Q: What does B3LYP-D4/C-PCM with no outer waters give for the aqueous [Ir(C6H5N3)(OH)(H2O)4]²⁺ ion (octahedral, singlet, ligand bound by 1 ring N, protonated at ring N; ligand, in any protonation state: benzotriazole)?
A: The d(Ir–N_ring) is 2.004 Å, the Ir–OH distance is 1.997 Å, the shortest Ir–OH2 bond length is 2.065 Å and the maximum Ir–O(water) bond length is 2.134 Å.